{"formula": "ZnO(0001) (wurtzite, hydroxylated, 5.6 bridging OH/nm²)", "case": "surface Zn atom (bonded to 4 O; 1.2 Å below the adsorbate-free surface's top heavy atom; one of 5 alike) beside reacted SiHMe3 (split into C3H9Si (on O) and H (on Zn)), adsorbed at an areal density of 0.92/nm²", "xc": "HSE06 ΔSCF on r²SCAN+rVV10 geometries", "remark": "its lab check passed, but had no case like this; the slab has an unscreened polarization field; the slab's own field lowers the top's lines by roughly 0.2 eV against the substrate's; its calibration, in a metal, may not carry over; other products may be lower", "binding energy Eb of the zinc 2p3/2 level with respect to the vacuum level of the surface without adsorbates (calibrated to one measured line) [eV]": 1024.65}
{"formula": "amorphous In-Zn oxide (In:Zn = 1:1)", "case": "In atom (bonded to 4 O at 2.06 to 2.11 Å), defect-free, quenched sample 6", "xc": "HSE06 on r²SCAN geometries", "remark": "such values missed their lab check, which had only other elements; a learned potential made the glass", "C_Q (e²qQ/h) of ¹¹⁵In [MHz]": 372}
{"formula": "InAl3As4", "sg": "P-43m", "case": "Gd on Al's site, an ordered alloy", "xc": "r²SCAN with HSE06 band edges", "sole stable charge state [e]": 0.00}
{"formula": "isolated Sb adatom on the bare TiC(100) surface", "xc": "transition-state theory on r²SCAN+rVV10", "remark": "this method missed its lab check on barriers", "surface-diffusion hop rate per path, lowest-barrier direction, 25 °C [s⁻¹]": 5.4e+08, "surface-diffusion hop rate per path, lowest-barrier direction, 100 °C [s⁻¹]": 3e+09, "surface-diffusion hop rate per path, lowest-barrier direction, 250 °C [s⁻¹]": 2.2e+10, "surface-diffusion hop rate per path, lowest-barrier direction, 400 °C [s⁻¹]": 6.5e+10}
{"formula": "Ge(001)-(2×1)-H surface", "case": "neutral Te atom on Ge's site, A = 1.28 nm² per surface cell", "xc": "rev-vdW-DF2//r²SCAN+rVV10", "remark": "r2SCAN+rVV10 missed its lab check", "ΔE(9→2), negative when favorable [eV]": -0.40, "E(layer 3, between dimer rows) − E(layer 9) [eV]": -0.18, "E(layer 4, between dimer rows) − E(layer 9) [eV]": -0.18, "E_seg(9→4), site below a dimer row, negative = favourable [eV]": 0.07, "E_seg(9→6), negative = favourable [eV]": -0.02, "surface segregation energy from atomic layer 9 to atomic layer 1 (top layer = 1), with the site's H displaced to the gas as ½ H2, negative if favourable [eV]": -1.65}
{"formula": "Ge(100)-(2×1), with one OH and one H on each dimer, and every OH on the same side of the row, after replacing 1.6 OH per nm² by F", "case": "removal of one surface atom as GeF2(g), 1.28 nm² cell", "xc": "rev-vdW-DF2//r²SCAN+rVV10", "remark": "not checked against measurements; an upper bound", "lowest-energy removal cost among the sites examined, any ligands taken off the surface [eV]": 2.61}
{"formula": "alpha-quartz SiO2", "sg": "P3221", "case": "Al on Si's site next to a vacancy of O, net spin 1 μB at charge 0 and 0 μB at charge -1", "xc": "r²SCAN", "remark": "one charge is never the lowest (negative U)", "generalized coordinate change ΔQ, charge states 0/-1 [amu^½ Å]": 2.84, "maximum displacement of any atom between the q = 0 and q = -1 geometries [Å]": 0.39}
{"formula": "monoclinic Ga2O3", "case": "O monovacancy paired with a S substitutional on O, first O site 3-coordinate by Ga, mean 1.91 Å, second O site 3-coordinate by Ga, mean 1.91 Å, spin-only moments 1 μB (charge +1) and 0 μB (charge 0), charge 0 in a higher-lying local minimum", "xc": "HSE06 + one-dimensional multiphonon theory", "remark": "one charge is never the lowest (negative U); the host also self-traps holes; such values missed their lab check badly, and real capture can be far faster", "direct nonradiative multiphonon hole capture cross section at T = 300 K, initial charge state 0 [cm²]": 2e-19, "direct nonradiative multiphonon hole capture cross section at T = 150 K, initial charge state 0 [cm²]": 3.6e-20, "direct nonradiative multiphonon hole capture cross section at T = 450 K, initial charge state 0 [cm²]": 9.7e-19, "hole capture coefficient Cp at 300 K by direct multiphonon capture, initial charge state 0 [cm³/s]": 1.2e-12, "apparent activation energy Eσ for hole capture at charge 0, from the cross-section near 300 K [eV]": 0.09}
{"formula": "amorphous InGaZnO_x (In/Ga/Zn molar ratio 1/2/1)", "case": "O atom (bonded to 2 In and 2 Zn; 3.38 Å from the defect) at an O vacancy with one H 3.9 Å away (charge -1; as H on metal; the missing O was bonded to 1 In, 2 Ga and 1 Zn; the metals nearest to the vacant site are Ga at 1.8 Å, In at 2.0 Å, In at 2.2 Å, Zn at 2.5 Å and In at 3.2 Å)", "xc": "LAK on r²SCAN geometries", "remark": "such values missed their lab check; a learned potential made the glass; the structure isn't a minimum in HSE06; metals trap two of the electrons, and in HSE06 such forms are almost never as stable as charge +1; the sign means little, as η is near 1", "¹⁷O QCC (C_Q) [MHz]": -1.67}
{"formula": "H/Si(110) (1 ML, one H on each top Si)", "case": "surface Si atom (bonded to H and 3 Si; 2.0 Å below the adsorbate-free surface's top heavy atom) beside reacted Cl2 (split into 2 × Cl (on Si)), adsorbed at an areal density of 0.80/nm²", "xc": "HSE06 ΔSCF on r²SCAN+rVV10 geometries", "remark": "other products may be lower", "binding energy Eb of the silicon 2p3/2 level with respect to the vacuum level of the surface without adsorbates (calibrated to one measured line) [eV]": 104.12, "ΔBE(Si 2p3/2) vs. the substrate peak [eV]": 0.16}
{"formula": "α-PdCl2(110)", "case": "reaction Pd(C2H5)* + Cl* → Pd vacancy + PdCl(C2H5)(g) at a top Pd atom (originally bonded to 4 Cl), 1.55 nm² cell", "xc": "HSE06-D3(BJ)//r²SCAN+rVV10", "remark": "not checked against measurements", "desorption energy of the etching product [eV]": 3.79}
{"formula": "hydroxylated α-Al2O3(0001), with 15.3 bridging OH per nm²", "case": "reaction O-H* + FeCp2 → O-Fe(C5H5)* + CpH (first ligand exchange), 1.37 nm² cell", "xc": "ωB97M-V//r²SCAN+rVV10", "remark": "r2SCAN+rVV10 missed its lab check on barriers; a spin crossing wasn't calculated; its electronic state is in doubt", "barrier height referenced to the adsorbed state [eV]": 3.34, "ETS − E(separated reactants) [eV]": 2.52, "Ea,rev (from adsorbed products) [eV]": 1.67, "max(Ej − Ei) over all states i and later states j of the reaction path, including the desorbed state [eV]": 3.34}
{"formula": "tetragonal TiAl3", "sg": "#139", "case": "S_i diffusion", "xc": "r²SCAN+rVV10 on rescaled r²SCAN geometries", "remark": "not checked against measurements", "3D migration energy barrier Em without zero-point correction [eV]": 1.05, "ZPE-corrected 3D migration barrier (ZPE from r2SCAN) [eV]": 1.02}
{"formula": "surface dissociation step CH3OH* + * → CH3O* + H* on Al/Ru-terminated RuAl(110)", "xc": "RPBE//rev-vdW-DF2", "Ea from the adsorbed reactant [eV]": 0.66, "ETS relative to the gas-phase reactant [eV]": 0.50}
{"formula": "tetragonal GeO2", "case": "Tc substitutional on Ge, charge 0, spin 3/2, about D2h symmetry, nucleus: O with 3 Ge at 1.87 to 1.92 Å, 3.46 Å from the atom with the most spin, mean of 4 alike", "xc": "r²SCAN on HSE06 geometries", "remark": "in a test radical the isotropic part was over 25% off the all-electron value", "isotropic ¹⁷O hyperfine constant A_iso [MHz]": -2.21, "electron–nuclear dipolar coupling constant T for ¹⁷O (A∥ = A_iso + 2T) [MHz]": -0.30}
{"formula": "cubic Au", "sg": "#225", "case": "N_i diffusion, highest-energy TS for 3D migration, N neighbors: 6 Au", "xc": "r²SCAN", "lower local-mode energy ħω_⊥ of nitrogen transverse to the path (frozen host) [meV]": 57, "higher vibrational energy ħω of N perpendicular to the migration path (host atoms fixed) [meV]": 57}
{"formula": "a 2-atom Fe cluster on β-Si3N4(10-10) with 4.5 NH2 and 4.5 NH per nm²", "case": "lowest flat-lying form", "xc": "r²SCAN+rVV10", "remark": "the flat form isn't level", "shortest Fe-Fe internuclear distance in the cluster [Å]": 2.11, "minimum distance to surface N atoms [Å]": 2.12, "net atomic charge summed over the cluster, Bader method [e]": 0.01, "net Hirshfeld spin moment of the cluster [μB]": 6.0, "metal–support adhesion energy of the whole cluster, with the free cluster held in its adsorbed shape (positive if bound) [eV]": 1.75}
{"formula": "amorphous GeS2", "case": "reaction Ge-S + H2 → Ge-H + H-S of one molecule with one Ge-S bond, at one 2.22 Å bond picked as typical, with the attacked Ge bonded to 4 S, and the leaving S to 2 Ge at an angle of 106° to the bond", "xc": "r²SCAN+rVV10", "remark": "this method missed its lab check on reaction energies; a learned potential made the glass", "ΔG of reaction at 25 °C, 1 bar per gas [eV]": 0.85, "ΔG of reaction at 400 °C, 1 bar per gas [eV]": 1.29, "ΔG of reaction at 900 °C, 1 bar per gas [eV]": 1.87}
{"formula": "initially bare bixbyite In2O3(111) surface after replacement of 5.1 O/nm² with F (2 F per O replaced)", "case": "reaction O(surface) + 2 HF(g) → 2 F(surface) + H2O(g), surface area of 1.78 nm² per cell", "xc": "RPBE//r²SCAN+rVV10", "remark": "not checked against measurements; a rebuilt layer, which a real surface needn't reach", "average reaction energy from 3.4 per nm² to this coverage [eV]": -0.85}
{"formula": "initially bare Ta(110), after adsorbing 6.5 Cl per nm²", "case": "reaction 1/2 Cl2(g) → Cl(surface), 0.92 nm² cell", "xc": "RPBE//r²SCAN+rVV10", "remark": "r2SCAN+rVV10 missed its lab check", "coverage-averaged reaction energy, 0 → this coverage [eV]": -2.80, "average reaction energy from 4.3 per nm² to this coverage [eV]": -2.63}
{"formula": "InGaZnO4", "sg": "P2/m", "case": "Au on Ga's site, Ga and Zn ordered in rows, charge -1, spin 1/2, about Cs symmetry, nucleus: In with 6 O at 2.15 to 2.22 Å, 3.64 Å from the atom with the most spin, mean of 2 alike", "xc": "HSE", "quadrupolar coupling constant CQ of ¹¹⁵In [MHz]": 164, "nuclear quadrupole coupling asymmetry η": 0.63, "net unpaired spin inside the atomic Voronoi polyhedron [electrons]": 0.000}
{"formula": "amorphous In-Ga-Zn oxide (In:Ga:Zn = 3:2:1)", "case": "metal with a share of the trapped electrons at an O vacancy (charge 0)", "xc": "HSE06 on r²SCAN geometries", "remark": "such values missed their lab check, which had only other elements; a learned potential made the glass; some sites may ionize in a larger cell; some sites aren't minima in HSE06; some sites include a lasting rearrangement of the glass", "9-site mean of the magnitude of C_Q = eQV_zz/h for In-115 bound to 5 O [MHz]": 202}
{"formula": "Al(111) (clean surface)", "case": "ordered monolayer of the carboxylic acid C9H18O2 (R-COOH → RCOO* + ½ H2, R = octyl), coverage 4.15 molecules nm⁻², 2 per surface cell", "xc": "optB88-vdW on rev-vdW-DF2 geometries", "remark": "not checked against measurements; a thicker slab binds a little more weakly", "grafting energy per molecule from the vapour onto the ungrafted surface (favourable when negative) [eV]": -2.78}
{"formula": "breakdown of Al(CH3)F already adsorbed on platinum (111) into AlF* and CH3*", "xc": "harmonic transition-state theory on rev-vdW-DF2", "remark": "this method missed its lab check on barriers", "base-10 logarithm of the per-site reverse rate constant in s⁻¹ at 300 °C and unit coverages": 8.7}
{"formula": "Al(N(CH3)2)3 adsorbed on Al-terminated θ-CuAl2(001) precovered with 1.1 iPr-amd per nm²", "case": "1.83 nm² cell, iPr-amd: N,N'-diisopropylacetamidinate", "xc": "optB88-vdW//rev-vdW-DF2", "remark": "the same calculation in rev-vdW-DF2 missed its lab check on clean surfaces; the surface itself rearranges", "energy of adsorption (negative = exothermic) [eV]": -2.84, "weakening of adsorption relative to the clean surface (positive if weaker) [eV]": -0.04}
{"formula": "a-GeSe", "case": "reaction Ge-Ge + HCl → Ge-Cl + H-Ge of one molecule with one Ge-Ge bond, lowest identified by screening such bonds", "xc": "rev-vdW-DF2 on r²SCAN+rVV10 geometries", "remark": "the same calculation in r2SCAN+rVV10 missed its lab check on reaction energies; a learned potential made the glass", "energy of the product minus that of the free molecule plus the empty glass [eV]": -0.40}
{"formula": "short-circuited CoSi2(001)/Hf0.5Zr0.5O2(001)/CoSi2(001) capacitor with a ferroelectric Pca2_1 film and Si-terminated electrodes", "case": "8 cation planes thick, ordered alloy, fluorite-type CoSi2 strained to fit the film, abrupt single-domain model, polarization counted from cubic fluorite, with 1/2 F added for each outermost cation at its top interface, polarized toward the top interface", "xc": "RPBE on r²SCAN+rVV10 geometries", "remark": "not checked against measurements; the electrode is strained by up to 5.1%; includes any change in the interface's reconstruction", "energy change from the stoichiometric interface (relative to F2 at 0 K, uncorrected) [eV per F added]": -2.84}
{"formula": "amorphous HfO2 between Ti3AlC(001) electrodes", "case": "O atom (bonded to 1 Ti at 2.04 Å, 2 Hf at 2.12 to 2.20 Å and 1 La at 2.51 Å; bonded to the added La; 2.1 Å into the amorphous HfO2 from the electrode's outer plane) at La on Hf's site (2.7 Å into the amorphous HfO2 from the electrode's outer plane) in a stack", "xc": "LAK ΔSCF on r²SCAN geometries", "remark": "atoms' shifts narrowly missed their lab check; one small model of the interface; the stack's own moments are left out; the shift's zero is unsure by a few tenths of an eV", "O 1s binding energy shift with respect to the average in defect-free amorphous HfO2 at 3–5.5 Å from the metal [eV]": -0.16}
{"formula": "TS for gas-phase protolytic ligand exchange between In(CH3)3 and (CH3)2NNH2 forming In(CH3N(CH3)NH)(CH3)2 with release of CH4", "case": "singlet pathway", "xc": "ωB97X-D3(BJ)", "r_In–C (breaking bond) [Å]": 2.46, "MBO of the breaking In–C bond": 0.49, "r_H–N (breaking bond) [Å]": 1.33, "MBO of the breaking H–N bond": 0.39, "length of the forming In–N bond [Å]": 2.21, "Mayer bond order of the forming In-N bond": 0.47}
{"formula": "HfZrO4", "sg": "#7", "case": "Y substitutional on Zr paired with a F substitutional on O, polar orthorhombic phase, Hf and Zr in alternate (001) planes, charge +1, spin 1/2, on the O site with 1 Hf and 2 Zr at a mean 2.11 Å, about C1 symmetry, nucleus: Hf with 7 O at 2.04 to 2.22 Å, 2.17 Å from the atom with the most spin", "xc": "r²SCAN on HSE06 geometries", "remark": "a lower, rearranged state exists", "net unpaired spin inside the atomic Voronoi polyhedron [electrons]": -0.016}
{"formula": "monoclinic ZrO2", "sg": "P21/c", "case": "Tc on Zr's site, net spin 0 μB at charge +3 and 1 μB at charge +2", "xc": "HSE", "remark": "such energies were too low in their lab check", "vertical photoluminescence energy for electron capture at charge +3 [eV]": 3.69}
{"formula": "a-SiO2 with one OH per six Si and one extra Ag atom", "case": "EF = E_CBM − Eg/2", "xc": "r²SCAN", "remark": "not checked against measurements; the glass is a bond-switching model", "ground-state charge state [e]": 1}